DFT results

Q: What does binary-encounter-Bethe (BEB) theory on Hartree-Fock orbitals with an ωB97M-V threshold give for gaseous SnBrI2 (name: bromodiiodotin) (remark: not checked against measurements)?
A: The total electron-impact ionization cross section at 10 eV is 0.220 Å², the total electron-impact ionization cross section at 12 eV is 1.51 Å², the total electron-impact ionization cross section at 15 eV is 5.03 Å², the total electron-impact ionization cross section at 20 eV is 9.81 Å², the total electron-impact ionization cross section at 30 eV is 15.0 Å² and the total electron-impact ionization cross section at 50 eV is 17.8 Å².

Q: What does rev-vdW-DF2 give for Ti(CH3CH(CH3)O)3 adsorbed on N/Ti-terminated TiN(100)?
A: The net Bader charge on the adsorbate is -0.05 e, the work function change on adsorption (one adsorbate per 1.34 nm²) is -0.52 eV and the highest harmonic wavenumber of the adsorbate is 3018 cm-1.

Task: estimate the PBE0-D3(BJ)//ωB97X-D3(BJ) result for the gas-phase dissociative ionization e⁻ + Mo(CO)(CNMe) → Mo(CO) + CNMe⁺ + 2 e⁻ (CNMe: methyl isocyanide) (remark: not checked against measurements; a ground state's spin is unsure).
Answer: thermochemical threshold energy at 0 K 13.04 eV

Q: What does ωB97M-V/SMD//B3LYP-D4 give for the aqueous cleavage of the Ge-Ge bond of GeH2(GeH3)-GeH3 (a cluster model of germanium) by HF with H3O⁺ (extra explicit H2O: 3, etchant: 1 mol/L, preassociated, pathway: direct, no adduct) (remark: this method missed its lab check)?
A: The Gibbs energy of the reactant complex relative to the separated reactants (25 °C) is 28.8 kJ/mol, the Gibbs energy of the transition state relative to the separated reactants (Ge-F forms, Ge-Ge breaks and 3 H transfers, 25 °C) is 175.6 kJ/mol and the Gibbs energy of the product complex relative to the separated reactants (25 °C) is 16.6 kJ/mol.

Task: estimate the r²SCAN+rVV10 result for the 180° domain boundary on (112̄0) in wurtzite GaP ((11-20) armchair IDB, ε_xx = ε_yy = -3% with z ∥ c).
Answer: mean bond length of Ga (inside a domain) 2.318 Å, mean bond length of Ga (at the wall) 2.308 Å and mean bond length of Ga (at the moving wall's transition state) 2.301 Å

Task: estimate the r²SCAN on r²SCAN+rVV10 geometries result for the reaction Si-O + H2O → Si-OH + H-O of one molecule with one Si-O bond in amorphous SiO2 (at one 1.63 Å bond picked as typical, with the attacked Si bonded to 4 O, and the leaving O to 2 Si at an angle of 142° to the bond) (remark: barely checked against measurements; a learned potential made the glass; probably about 0.2 eV too low, to judge by coupled cluster on molecules).
Answer: transition-state energy (relative to the free gas and the empty glass) 1.43 eV and activation barrier (from the molecule's lowest state beside the bond) 1.71 eV

Q: What does RPBE//rev-vdW-DF2 give for the reaction 1/2 [RhCl3]2(g) + 4 AlI3(g) → RhAl(s) + 3 AlClI2(g) + 3 I2(g) (remark: this method missed its lab check, putting depositions too far uphill)?
A: The electronic reaction energy is -1.01 eV, the reaction free energy with each gas at 1 bar (200 °C) is -1.84 eV, the reaction free energy with each gas at 1 bar (300 °C) is -2.00 eV and the reaction free energy with each gas at 1 bar (400 °C) is -2.16 eV.

Task: estimate the HSE06-D3(BJ)//r²SCAN+rVV10 result for the reaction Zr(CH3)3* + F* + CH4(g) → Zr(CH3)4* + HF(g) at the added Zr atom (originally bonded to 6 F) on β-ZrF₄(100) with one extra ZrF₄ unit (lateral cell area of 1.54 nm²) (remark: not checked against measurements).
Answer: reaction energy of the ligand's uptake 2.76 eV

Task: estimate the r2SCAN meta-GGA result for Mo on Al's site in YAG (Y3Al5O12) (Ia-3d) (on the 16a site with 6 O neighbours at a mean 1.92 Å).
Answer: Bader charge of the Mo atom (defect charge +3) 2.96 e, Bader charge of the Mo atom (defect charge +2) 2.67 e, Bader charge of the Mo atom (defect charge +1) 2.33 e and Bader charge of the Mo atom (defect charge 0) 1.90 e

Q: What does HSE06 on r²SCAN geometries give for an O atom (bonded to 1 In and 3 Zn at 1.88 to 2.08 Å) in amorphous indium-zinc oxide (1:2 In:Zn) (pristine, quenched model 2) (remark: such values missed their lab check; a learned potential made the glass)?
A: The quadrupole coupling C_Q of ¹⁷O is -3.49 MHz.

Task: estimate the ωB97M(2) with measured sublimation enthalpies result for the reaction Ni(tmeda)Cl2(g) + 2 Al(C2H5)3(g) → Ni(s) + 2 Al(C2H5)2Cl(g) + tmeda(g) + C2H4(g) + C2H6(g) (tmeda: tetramethylethylenediamine) (remark: the same calculation in ωB97M-V missed its lab check).
Answer: reaction enthalpy at 298 K -0.85 eV

Task: estimate the rev-vdW-DF2 on r²SCAN+rVV10 geometries result for one He atom on free-standing graphene with a divacancy whose 4 rim atoms are replaced by O (remark: r2SCAN+rVV10 missed its lab check on the few such cases measured; partly strain, at r2SCAN+rVV10's lattice constant).
Answer: energy relative to the free gas (at the transition state for passing through) 1.39 eV and barrier to pass through the sheet from its physisorption well 1.42 eV

Task: estimate the r2SCAN meta-GGA result for magnesium- and hafnium-codoped wurtzite AlN, with 8.33% and 8.33% of cation sites occupied, respectively ((0001) film, biaxial strain ε = +1%, one quasi-random cation arrangement in an Al₄₀Mg₄Hf₄N₄₈ cell) (remark: not checked against measurements).
Answer: lattice constant a 3.207 Å and lattice constant c 4.969 Å

Task: estimate the binary-encounter-Bethe (BEB) theory on Hartree-Fock orbitals with an ωB97M-V threshold result for gaseous Sr(C5Me5) (name: (pentamethylcyclopentadienyl)strontium) (remark: not checked against measurements).
Answer: total electron-impact ionization cross section at 8 eV 3.92 Å², total electron-impact ionization cross section at 10 eV 6.16 Å², total electron-impact ionization cross section at 12 eV 7.78 Å², total electron-impact ionization cross section at 15 eV 10.2 Å², total electron-impact ionization cross section at 20 eV 15.8 Å² and total electron-impact ionization cross section at 30 eV 23.3 Å²

Task: estimate the r²SCAN ΔSCF result for interstitial F in 4H-SiC (P63mc) (4H polytype, charge +1, atom: C with 1 F at 1.50 Å and 3 Si at 1.86 to 1.88 Å, 1.5 Å from the defect) (remark: such values missed their lab check).
Answer: core-level C 1s binding-energy shift (relative to the same site in the perfect crystal) 2.55 eV, core-level C 1s binding-energy shift (relative to the mean over C's sites in the perfect crystal) 2.58 eV, initial-state part of the C 1s shift (relative to the same site in the perfect crystal) 2.30 eV and final-state (screening) part of the C 1s shift (relative to the same site in the perfect crystal) 0.25 eV

Task: estimate the DFT (PBEsol) result for the La_Hf substitutional defect in the Ti₃AlC(001)/m-HfO₂(001)/Ti₃AlC(001) heterostructure (at interface 1, 2.8 Å from the electrode's outer plane, bonded to 6 O, 7.5×10¹³ per cm²) (remark: one site in one model; the oxide holds a little charge at the Fermi level; only its sign was checked against measurements).
Answer: shift of the electron barrier (positive if the effective work function rises) 0.12 eV

Task: estimate the ωB97M-V//ωB97X-D3(BJ) result for Cl atom loss from gas-phase WClBr⁻ to give WBr⁻ (remark: not checked against measurements; a ground state's spin is unsure; the ion may have a lower form).
Answer: dissociation energy at 0 K 4.69 eV

Task: estimate the harmonic transition-state theory on r²SCAN+rVV10//rev-vdW-DF2 result for the reaction Al(CH3CH(CH2)CH3)3Cl* → Al(CH3CH(CH2)CH3)2Cl* + CH3CH(CH2)CH3* on Al/Co-terminated CoAl(110) (remark: the same calculation in rev-vdW-DF2 missed its lab check on barriers; an earlier saddle may be higher; the slab's lower magnetic state isn't used).
Answer: log10 of the forward rate constant in s⁻¹ (200 °C) 7.8, log10 of the forward rate constant in s⁻¹ (300 °C) 8.7, log10 of the forward rate constant in s⁻¹ (400 °C) 9.3 and log10 of the backward rate constant in s⁻¹ (300 °C, per site at unit coverages) -2.6

Q: What does RPBE//r²SCAN+rVV10 give for the reaction As4(g) → As4* (adsorption of a growth species) on clean Si(001)-(2×1) surface with As as the topmost atomic layer (2.36 nm² slab cell) (remark: not checked against measurements)?
A: The adsorption energy (negative if bound) is 0.29 eV.

Q: What does PBE0-D3(BJ)//ωB97X-D3(BJ) give for the addition MoOF₄(g) + H₂O(g) → Mo(OH)₂F₄(g) (remark: not checked against measurements)?
A: The activation enthalpy at 298 K (from separated reactants, singlet path) is 97.6 kJ/mol.

Task: estimate the r2SCAN meta-GGA result for a Ga atom (bonded to 5 O; 2.38 Å from the defect) at interstitial H (charge -1; as a hydroxyl; nearest metals Zn at 2.3 Å, Ga at 2.4 Å, Zn at 2.7 Å, In at 2.8 Å and Ga at 2.8 Å) in amorphous In-Ga-Zn oxide (In:Ga:Zn = 3:1:2) (remark: not checked against measurements; a learned potential made the glass; it may ionize in a larger cell; metals trap two of the electrons, and in HSE06 such forms are almost never as stable as charge +1; includes a lasting rearrangement of the glass; without the cell's charged background, about 0.2 eV higher per unit of positive charge; with the core hole its sign may differ).
Answer: initial-state Ga 1s binding-energy shift (relative to its element's mean in the defect-free film) -0.23 eV and initial-state Ga 1s binding-energy shift (relative to the same atom without the defect) 0.13 eV

Task: estimate the HSE06-D3(BJ)//r²SCAN+rVV10 result for the reaction O-H* + MoO2Cl2 → O-MoO2Cl* + HCl at a full inhibitor layer of aniline (bound by aniline + OH* → C6H6N* + H2O; 2.3 per nm²) on hydroxylated monoclinic ZrO2(-111), with 4.5 bridging OH per nm² (1.33 nm² cell) (remark: not checked against measurements; the separated products may be too high).
Answer: reaction energy (from the separated reactants to the separated products) -0.52 eV

Q: What does r²SCAN+rVV10 give for Hf₀.₅Zr₀.₅O₂:Mg (Pca2₁, 3.12% cation-site substitution, 1.56% of O sites vacant for charge balance) ((001) film, biaxial strain ε = +2%, one quasi-random cation arrangement in a Zr₁₆Hf₁₅MgO₆₃ cell)?
A: The effective coordination number of Mg is 5.1, the mean bond length of Mg is 2.090 Å, the effective coordination number of Hf is 6.6, the mean bond length of Hf is 2.139 Å, the effective coordination number of Zr is 6.5 and the mean bond length of Zr is 2.153 Å.

Task: estimate the PBEsol ΔSCF on r²SCAN+rVV10 geometries result for a C atom (in C5H8O2; bonded to 3 H and C; one of 2 alike) of reacted acetylacetone (enol) (inserted into a surface Si-Si bond) on Si(100)-(2×1):H,OH with one of each on every dimer and all OH along the same edge of the row (0.85 nm⁻² coverage) (remark: not checked against measurements; other products may be lower).
Answer: core-level C 1s binding-energy shift (relative to C bonded to 3 H and C in gaseous Hacac, 1.50 Å from its heavy neighbour) -1.88 eV

Task: estimate the r²SCAN + Boltzmann transport result for CsCl-type ScAl(110) with random on-lattice roughness from 0.5 ML of self-adatoms (mean value from 2 model surfaces, 128 Å² per periodic surface cell) (remark: this method missed its lab check on pure metals; the bare face reconstructs in this cell).
Answer: diffuseness 1 - p of electron scattering (share of drift momentum lost, 0 if specular) 0.546, added resistivity times thickness per surface of a thick film (averaged over current directions) 20.60 μΩ cm nm, added resistivity times thickness per surface of a thick film (current along [001]) 22.31 μΩ cm nm and added resistivity times thickness per surface of a thick film (current along [1-10]) 18.94 μΩ cm nm

Q: What does harmonic transition-state theory on RPBE//rev-vdW-DF2 give for the elementary step AlH₂(CH₂CHCH₂)* → AlH(CH₂CHCH₂)* + H* at the Al/Ir-terminated (110) surface of IrAl?
A: The log10 of the backward rate constant in s⁻¹ (300 °C, per site at unit coverages) is 13.1 and the log10 of the reaction probability per collision from the gas (300 °C) is 0.0.

Q: What does LAK on r²SCAN geometries give for a Ga atom (bonded to 4 O; 3.53 Å from the defect) at interstitial H (charge +1; as a hydroxyl; nearest metals In at 2.5 Å, In at 2.7 Å, Ga at 3.0 Å, In at 3.2 Å and In at 3.3 Å) in a-InGaZnO (In:Ga:Zn = 1:4:1) (remark: such values missed their lab check; a learned potential made the glass)?
A: The quadrupole coupling C_Q of ⁷¹Ga is 27.3 MHz.

Q: What does LAK on r²SCAN geometries give for an In atom (bonded to 5 O; 3.58 Å from the defect) at interstitial H (charge -1; as H on metal; nearest metals In at 2.0 Å, In at 2.0 Å, Zn at 2.4 Å, Zn at 2.8 Å and In at 3.6 Å) in a-InGaZnO (In:Ga:Zn = 5:1:3) (remark: such values missed their lab check, which had only other elements; a learned potential made the glass; usually not the lowest form at this charge)?
A: The quadrupole coupling C_Q of ¹¹⁵In is 227 MHz.

Task: estimate the rev-vdW-DF2 on r²SCAN+rVV10 geometries result for Sr (single atom) / free-standing pristine 1L 1T-TiS₂ (remark: not checked against measurements).
Answer: barrier to pass through the sheet from where it lands 4.97 eV

Q: What does r²SCAN+rVV10 give for a free-standing (001) film of 6 cation layers cut from polar orthorhombic (Pca21) Hf0.5Zr0.5O2 (polar axis c, Hf and Zr in alternate planes, in-plane lattice relaxed, with areas as cut, bare, faces named by its polarization as cut) (remark: not checked against measurements)?
A: The energy of the crystal that it was cut from relative to the bulk monoclinic (P21/c) phase is 39.3 meV per cation.

Task: estimate the r2SCAN meta-GGA result for P_O in ZnGaInO₄ (P2/m, No. 10) (Ga and Zn arranged in rows, -1 charge state, oxygen site surrounded by 1 Zn at 1.98 Å and 3 In at 2.15–2.17 Å) (remark: such values missed their lab check, which had only other elements).
Answer: initial-state Zn 2p binding-energy shift from the perfect crystal (one atom 2.2 Å from the defect's centre) 0.39 eV and initial-state In 3d binding-energy shift from the perfect crystal (mean over 3 atoms 2.4 Å from the defect's centre) -0.31 eV

Task: estimate the B2GP-PLYP-D3(BJ)//ωB97X-D3(BJ) result for gaseous AlCpCl2 (name: dichloro(cyclopentadienyl)aluminium) (remark: not checked against measurements).
Answer: vertical ionization energy 9.46 eV, adiabatic ionization energy 8.94 eV, adiabatic electron affinity (the anion is rearranged) 0.78 eV and anion vertical detachment energy (the anion is rearranged) 2.55 eV